Computed values

Within DFT (r2SCAN), a (101) slab of strontium iridium germanide SrIrGe3 [I4mm, No. 107] (terminated by half a layer of Sr, with Ge and Ge beneath) is found to have an electron work function of 2.74 eV.

Within DFT (r2SCAN), the (10-10) surface of Mg2Ga [P-62c] (ending in Mg over Mg and 2 Ga) is found to have an electron work function of 3.89 eV.